Calculations on CdZn2S2Se in C222, no. 21 (+1% (001) biaxial strain) with hybrid DFT (HSE06) yield a longest distance from Cd to its first shell of neighbours of 2.579 Å and a strain normal to the (001) plane of -0.832 %.
Calculations on Nb2Ge in P4/nmm with r²SCAN+rVV10 yield a volume of 17.1 Å³ per atom.
Calculations on MgPtO3 in Cmcm, no. 63 with DFT (PBEsol) yield a calculated smallest direct gap of 1.828 eV.
With DFT (PBEsol), we obtain for ScTiRe4 in F-43m, no. 216 (using the ScTiMn4 cell parameters) a density of states within about 0.2 eV of the Fermi level of 0.779 states/eV per atom.